Simulation summary

Calculations on AsB3Sb2 in P3m1, No. 156 with MVS yield a calculated widest gap near the Fermi level of 0.894 eV and a calculated gap between filled and empty levels of 0.894 eV.
With hybrid DFT (HSE06), we obtain for Se substituting for N (next to 1 C) in CoC4N6 in Pnnm (1 in 24) a calculated widest gap near the Fermi level of 2.301 eV, a calculated gap between filled and empty levels of 2.301 eV, a net spin moment of the cell of 5 μB and a largest spin moment on one atom of 1.556 μB.